First-principles data

At the DFT-r2SCAN level, a Ga atom (bonded to 4 O; 3.42 Å from the defect) at an O vacancy holding one H (charge -1; as H on metal; the missing O was bonded to 1 In and 3 Zn; nearest metals In at 1.4 Å, Zn at 2.2 Å, Zn at 2.4 Å, Zn at 3.0 Å and In at 3.2 Å) in amorphous InGaZnO4 (remark: not checked against measurements; a learned potential made the glass; metals trap two of the electrons, and in HSE06 such forms are almost never as stable as charge +1; includes a lasting rearrangement of the glass; without the cell's charged background, about 0.2 eV higher per unit of positive charge; with the core hole its sign may differ) shows an initial-state Ga 1s core-level binding energy shift relative to the Ga average in the defect-free film of -0.09 eV and a Ga 1s BE shift (initial state only, same atom, defective minus pristine) of 0.14 eV.
At the DFT-r2SCAN level, a Ga atom (bonded to 4 O; 3.11 Å from the defect) at interstitial H (charge -1; as H on metal; nearest metals Zn at 1.7 Å, In at 2.0 Å, In at 2.6 Å, Zn at 3.0 Å and Ga at 3.1 Å) in a-InGaZnO (In:Ga:Zn = 1:2:1) (remark: not checked against measurements; a learned potential made the glass; usually not the lowest form at this charge; without the cell's charged background, about 0.2 eV higher per unit of positive charge; with the core hole its sign may differ) shows an initial-state Ga 1s core-level binding energy shift relative to the Ga average in the defect-free film of -0.46 eV and a Ga 1s BE shift (initial state only, same atom, defective minus pristine) of -0.03 eV.
According to DFT-r2SCAN, a Ga atom (bonded to 4 O; 3.80 Å from the defect) at an O vacancy holding one H (charge -1; as H on metal; the missing O was bonded to 2 Ga and 1 Zn; nearest metals Ga at 1.4 Å, Zn at 1.5 Å, Ga at 2.1 Å, Zn at 3.1 Å and Ga at 3.3 Å) in amorphous Ga-Zn-O with Ga:Zn = 2:1 (remark: not checked against measurements; a learned potential made the glass; metals trap two of the electrons, and in HSE06 such forms are almost never as stable as charge +1; without the cell's charged background, about 0.2 eV higher per unit of positive charge; with the core hole its sign may differ) has an initial-state Ga 1s core-level binding energy shift relative to the Ga average in the defect-free film of -0.30 eV and a Ga 1s BE shift (initial state only, same atom, defective minus pristine) of -0.03 eV.
At the DFT-r2SCAN level, a Ga atom (bonded to 4 O; 3.27 Å from the defect) at interstitial H (charge -1; as H on metal; nearest metals In at 1.7 Å, Ga at 2.5 Å, Ga at 2.6 Å, Ga at 3.3 Å and Ga at 3.3 Å) in a-InGaZnO (In:Ga:Zn = 2:2:1) (remark: not checked against measurements; a learned potential made the glass; the structure isn't a minimum in HSE06; usually not the lowest form at this charge; without the cell's charged background, about 0.2 eV higher per unit of positive charge; with the core hole its sign may differ) shows an initial-state Ga 1s core-level binding energy shift relative to the Ga average in the defect-free film of -0.51 eV and a Ga 1s BE shift (initial state only, same atom, defective minus pristine) of -0.34 eV.
According to DFT-r2SCAN, a Ga atom (bonded to 4 O; 3.45 Å from the defect) at interstitial H (charge -1; as a hydroxyl; nearest metals Zn at 2.4 Å, Zn at 2.5 Å, Ga at 2.5 Å, Zn at 2.8 Å and In at 3.1 Å) in a-InGaZnO (In:Ga:Zn = 1:3:2) (remark: not checked against measurements; a learned potential made the glass; metals trap two of the electrons, and in HSE06 such forms are almost never as stable as charge +1; includes a lasting rearrangement of the glass; without the cell's charged background, about 0.2 eV higher per unit of positive charge; with the core hole its sign may differ) has an initial-state Ga 1s core-level binding energy shift relative to the Ga average in the defect-free film of -0.15 eV and a Ga 1s BE shift (initial state only, same atom, defective minus pristine) of -0.09 eV.
According to DFT-r2SCAN, a Ga atom (bonded to 4 O; 2.87 Å from the defect) at an O vacancy holding two H (charge 0; as two H on metals; the missing O was bonded to 1 Ga and 3 Zn; nearest metals Ga at 1.9 Å, Zn at 2.0 Å, Zn at 2.0 Å, Zn at 2.3 Å and Ga at 3.4 Å) in a-InGaZnO (In:Ga:Zn = 1:3:6) (remark: not checked against measurements; a learned potential made the glass; with the core hole its sign may differ) has an initial-state Ga 1s core-level binding energy shift relative to the Ga average in the defect-free film of 0.41 eV and a Ga 1s BE shift (initial state only, same atom, defective minus pristine) of 0.03 eV.
At the DFT-r2SCAN level, a Ga atom (bonded to 6 O; 3.98 Å from the defect) at interstitial H (charge -1; as H on metal; nearest metals Ga at 1.6 Å, Ga at 1.7 Å, Ga at 2.5 Å, Ga at 2.6 Å and Ga at 3.2 Å) in Ga₂O₃ in the amorphous phase (remark: not checked against measurements; a learned potential made the glass; usually not the lowest form at this charge; without the cell's charged background, about 0.2 eV higher per unit of positive charge; with the core hole its sign may differ) shows an initial-state Ga 1s core-level binding energy shift relative to the Ga average in the defect-free film of 0.04 eV and a Ga 1s BE shift (initial state only, same atom, defective minus pristine) of -0.27 eV.
According to DFT-r2SCAN, a Ga atom (bonded to 6 O; 2.85 Å from the defect) at interstitial H (charge +1; as a hydroxyl; nearest metals Ga at 2.3 Å, In at 2.5 Å, In at 2.5 Å, Ga at 2.7 Å and Ga at 2.9 Å) in amorphous In-Ga-O with In:Ga = 1:2 (remark: not checked against measurements; a learned potential made the glass; without the cell's charged background, about 0.2 eV higher per unit of positive charge; with the core hole its sign may differ) has an initial-state Ga 1s core-level binding energy shift relative to the Ga average in the defect-free film of -0.30 eV and a Ga 1s BE shift (initial state only, same atom, defective minus pristine) of 0.28 eV.